With DFT (r2SCAN), we obtain for LuFe2ScO6 (P3) an energy of formation of -2.77 eV per atom.
With r²SCAN+rVV10, we obtain for Ga5As3S3 (Pmm2) an energy of formation of -0.59 eV per atom.
With hybrid DFT (HSE06), we obtain for Na2Sn3O7 (Pnma) an energy of formation of -1.68 eV per atom.
When AlF3 (α, R-3c) is measured, the formation enthalpy is -361 kcal/mol, or -3.914 eV/atom (298 K). Calculations on cubic aluminium trifluoride with r²SCAN+rVV10 yield an energy of formation of -3.89 eV per atom.
Calculations on NaLa(CO3)2 (Pmc21) with r²SCAN+rVV10 yield an energy of formation of -2.36 eV per atom.
With r²SCAN+rVV10, we obtain for Sn3Se4 (R-3m) an energy of formation of -0.42 eV per atom.
With r²SCAN0, we obtain for K3Ca2SbO6 (C2/m) an energy of formation of -2.25 eV per atom.
Calculations on CuCd3 (P42/mnm) with DFT (r2SCAN) yield an energy of formation of 0.00 eV per atom.
Calculations on Sc6Ni2Si (Immm) with DFT (r2SCAN) yield an energy of formation of -0.43 eV per atom.
Calculations on Ti4N5 (I4/m) with DFT (r2SCAN) yield an energy of formation of -1.73 eV per atom.
Calculations on Ba2SrTeO6 (C2/m) with DFT (r2SCAN) yield an energy of formation of -2.56 eV per atom.
With hybrid DFT (HSE06), we obtain for 2,5,8-triazido-s-heptazine (P63/m) an energy of formation of 0.45 eV per atom.